Simulation summary

According to PBE0-D3(BJ)/SMD//B3LYP-D4, the nucleophilic cleavage by F⁻ of the Si–N bond in the SiF3-NH2 cluster model of Si3N4 in aqueous media (extra explicit waters: 3, etchant: 1 M, mechanism: associative) (remark: this method missed its lab check; the change with temperature is unreliable; rough, as its top isn't a saddle; ωB97M-V's Si-N barriers are far below those from measured etch rates) has a decadic logarithm of the Eyring–Polanyi rate per bond in s⁻¹ at 80 °C with etchant at 1 mol dm⁻³ of 5.8.

At the PBE0-D3(BJ)/SMD//B3LYP-D4 level, the aqueous oxidation of the Si-H bond of Si(SiH3)3-H (a cluster model of silicon) by H2O2 with H3O⁺ (3 extra waters included explicitly, relative to the preassociated etchant at 1 M, single-step oxidation path) (remark: this method missed its lab check; the change with temperature is unreliable) shows a base-10 logarithm of the per-bond Eyring rate in s⁻¹ at 80 °C and a pre-associated etchant concentration of 1 mol L⁻¹ of -5.5.

According to ωB97M-V/C-PCM//B3LYP-D4, TaO(OH)2–OTaO(OH)2 + H2O (aqueous Ta–O cleavage assisted by NH3, Ta2O5 cluster model) (3 more waters included explicitly, 1 mol dm⁻³ etchant, proceeds by hydrolysis) (remark: this method missed its lab check; the change with temperature is unreliable; rough, as its top isn't a saddle; the metal has fewer neighbors than in many solids, so may react far more easily than its film; the metal may hold too few waters; ωB97M-V's barriers on metals are below measured ones; forms with a further bridge, which can be much lower, were left out) has a decadic logarithm of the Eyring–Polanyi rate per bond in s⁻¹ at 80 °C with etchant at 1 mol dm⁻³ of -2.4.

According to r²SCAN-D4/SMD//B3LYP-D4, the aqueous cleavage of the Si-O bond of Si(OH)2-O in the ring Si(OH)2O(SiH2O) (a cluster model of strained SiO2) by HF with H3O⁺ (microsolvated by 3 additional H2O, c(preassociated etchant) = 1 mol/L, associative path) (remark: this method missed its lab check; the change with temperature is unreliable) has a base-10 logarithm of the per-bond Eyring rate in s⁻¹ at 80 °C and a pre-associated etchant concentration of 1 mol L⁻¹ of 6.5.

At the ωB97M-V/C-PCM//B3LYP-D4 level, the aqueous cleavage of the Si-O bond of Si-OH at a corner of the cage Si4O6, whose other corners bear H (a cluster model of SiO2) by H3PO4 (extra explicit waters: 3, etchant: 1 M, mechanism: associative) (remark: this method missed its lab check; the change with temperature is unreliable) shows a decadic logarithm of the Eyring–Polanyi rate per bond in s⁻¹ at 80 °C with etchant at 1 mol dm⁻³ of 3.9 and a decadic logarithm of the Eyring–Polanyi rate per bond in s⁻¹ at 160 °C with etchant at 1 mol dm⁻³ of 3.6.

According to ωB97M-V/C-PCM//B3LYP-D4, the aqueous oxidation of the Ge-Si bond of GeH2(SiH3)-SiH3 (a cluster model of SiGe) by HO2⁻ (3 further explicit waters, etchant at 1 mol/L, multistep oxidation) (remark: this method missed its lab check; the change with temperature is unreliable; ωB97M-V's barriers for Ge and SiGe are far above those from measured etch rates) has a decadic logarithm of the Eyring–Polanyi rate per bond in s⁻¹ at 80 °C with etchant at 1 mol dm⁻³ of 6.0.

At the PBE0-D3(BJ)/SMD//B3LYP-D4 level, the aqueous cleavage of the B-O bond of [B(OH)F2-OSiH3]⁻ (a cluster model of borosilicate glass) by HF with H3O⁺ (3 further explicit waters, etchant at 1 mol/L, its parts already together, dissociative path) (remark: this method missed its lab check; the change with temperature is unreliable) shows a base-10 logarithm of the per-bond Eyring rate in s⁻¹ at 80 °C and a pre-associated etchant concentration of 1 mol L⁻¹ of 5.5.

At the LC-ωPBE-D3(BJ)/SMD//B3LYP-D4 level, the aqueous reaction Si(NH2)F2-N(SiH3)2 + HF + H3O⁺ (Si–N cleavage, silicon nitride cluster model) (microsolvated by 3 additional H2O, c(preassociated etchant) = 1 mol/L, associative path) (remark: this method missed its lab check; the change with temperature is unreliable; probably overstates the barrier, as another protonated group would leave first; ωB97M-V's Si-N barriers are far below those from measured etch rates) shows a base-10 logarithm of the per-bond Eyring rate in s⁻¹ at 80 °C and a pre-associated etchant concentration of 1 mol L⁻¹ of 7.3.

At the r²SCAN-D4/SMD//B3LYP-D4 level, Si(CH3)(OH)2–OSiH3 + H2SO4 (aqueous Si–O cleavage, low-k organosilicate cluster model) (microsolvated by 3 additional H2O, c(preassociated etchant) = 1 mol/L, associative path) (remark: this method missed its lab check; the change with temperature is unreliable) shows a base-10 logarithm of the per-bond Eyring rate in s⁻¹ at 80 °C and a pre-associated etchant concentration of 1 mol L⁻¹ of -0.3 and a base-10 logarithm of the per-bond Eyring rate in s⁻¹ at 160 °C and a pre-associated etchant concentration of 1 mol L⁻¹ of 0.3.

According to ωB97M-V/C-PCM//B3LYP-D4, the aqueous cleavage of the Si-Si bond of SiH2(SiH3)-SiH3 (a cluster model of silicon) by OH⁻ (3 further explicit waters, etchant at 1 mol/L, associative path) (remark: this method missed its lab check; the change with temperature is unreliable) has a decadic logarithm of the Eyring–Polanyi rate per bond in s⁻¹ at 80 °C with etchant at 1 mol dm⁻³ of 4.7.

At the PBE0-D3(BJ)/SMD//B3LYP-D4 level, the aqueous cleavage of the Ge-Ge bond of Ge(OGeH3)3-GeH3 (a cluster model of germanium under its native oxide) by OH⁻ (3 further explicit waters, etchant at 1 mol/L, associative path) (remark: this method missed its lab check; the change with temperature is unreliable; ωB97M-V's barriers for Ge and SiGe are far above those from measured etch rates) shows a decadic logarithm of the Eyring–Polanyi rate per bond in s⁻¹ at 80 °C with etchant at 1 mol dm⁻³ of -0.4.

According to LC-ωPBE-D3(BJ)/SMD//B3LYP-D4, the Si-O bond-breaking reaction in wet etching of borosilicate glass (modeled as a Si(OH)3-OB(OH)2 cluster) by aqueous H3PO4 (extra explicit waters: 3, etchant: 1 M, mechanism: associative) (remark: this method missed its lab check; the change with temperature is unreliable) has a decadic logarithm of the Eyring–Polanyi rate per bond in s⁻¹ at 80 °C with etchant at 1 mol dm⁻³ of 2.2 and a decadic logarithm of the Eyring–Polanyi rate per bond in s⁻¹ at 160 °C with etchant at 1 mol dm⁻³ of 2.1.

According to PBE0-D3(BJ)/SMD//B3LYP-D4, aqueous Ge–Ge bond scission in the Ge model cluster GeH2(GeH3)–GeH3 by NH3 (3 additional explicit water molecules, 1 M etchant, direct pathway without adduct formation) (remark: this method missed its lab check; the change with temperature is unreliable; ωB97M-V's barriers for Ge and SiGe are far above those from measured etch rates) has a decadic logarithm of the Eyring–Polanyi rate per bond in s⁻¹ at 80 °C with etchant at 1 mol dm⁻³ of -11.2.

According to LC-ωPBE-D3(BJ)/SMD//B3LYP-D4, the aqueous cleavage of the Si-O bond of Si(OH)-O at a bridgehead of the cage Si(OSiH2O)3SiH (a cluster model of SiO2) by HF with H3O⁺ (microsolvated by 3 additional H2O, c(preassociated etchant) = 1 mol/L, associative path) (remark: this method missed its lab check; the change with temperature is unreliable) has a base-10 logarithm of the per-bond Eyring rate in s⁻¹ at 80 °C and a pre-associated etchant concentration of 1 mol L⁻¹ of 0.1.

According to PBE0-D3(BJ)/SMD//B3LYP-D4, the aqueous cleavage of the Si-N bond of Si(NHSiH3)2F-NHSiH3 (a cluster model of silicon nitride) by HF with H3PO4 (3 further explicit waters, etchant at 1 mol/L, its parts already together, associative path) (remark: this method missed its lab check; the change with temperature is unreliable; ωB97M-V's Si-N barriers are far below those from measured etch rates) has a base-10 logarithm of the per-bond Eyring rate in s⁻¹ at 80 °C and a pre-associated etchant concentration of 1 mol L⁻¹ of 2.6 and a base-10 logarithm of the per-bond Eyring rate in s⁻¹ at 160 °C and a pre-associated etchant concentration of 1 mol L⁻¹ of 4.7.

According to r²SCAN-D4/SMD//B3LYP-D4, the aqueous oxidation of the Si-H bond of Si(NH2)3-H (a cluster model of hydrogen-rich nitride or polysilazane) by HO2⁻ (explicit solvation by 3 extra waters, 1 molar etchant, oxidation in more than one elementary step) (remark: this method missed its lab check; the change with temperature is unreliable) has a decadic logarithm of the Eyring–Polanyi rate per bond in s⁻¹ at 80 °C with etchant at 1 mol dm⁻³ of 6.4.